DFT results

Within PBEsol, a sheet of GeIn2Te4 is found to have a density of states within about 0.4 eV of the Fermi level of 0.284 states/eV per atom.
A neutral O vacancy in KPd2O3 (R-3m) (24-atom cell, from the pure elements) was studied in r2SCAN, where its formation energy equals 2.38 eV.
a (101̄0)-oriented trigonal Ta₂NbC₃ surface (#164) (8.2 Å film) was studied in PBE, where its work function equals 3.94 eV.
Within PET-OMat-S (machine-learned potential), a (112̄0)-oriented rhombohedral ordered Ge₀.₇₅Si₀.₂₅ surface (#160) (4.0 Å film, hydrogen-capped) is found to have a surface energy relative to the bulk and H2 molecules of 0.191 J/m².
a (010)-oriented orthorhombic ordered Ta₀.₅Nb₀.₅Bi surface (#44) (5.8 Å film) was studied in PET-OMat-S (machine-learned potential), where its surface energy equals 0.73 J/m².
Hf substituting for Ta (site 2 of 2) in NaLiTa2O6 (R3) (1 in 8) was studied in PBEsol, where its lattice constant a equals 5.360 Å, its lattice constant c equals 13.81 Å, its mean distance from the doped site to its 6 nearest neighbours equals 2.059 Å and its change in volume per atom equals 1.233 %.
Within r2SCAN, tetragonal TiNbC₂ (#123) is found to have a density of states within about 0.4 eV of the Fermi level of 0.294 states/eV per atom.
orthorhombic Fe₃CoNi₃ (#44) was studied in MACE-MPA-0 (machine-learned potential), where its bulk modulus equals 170 GPa.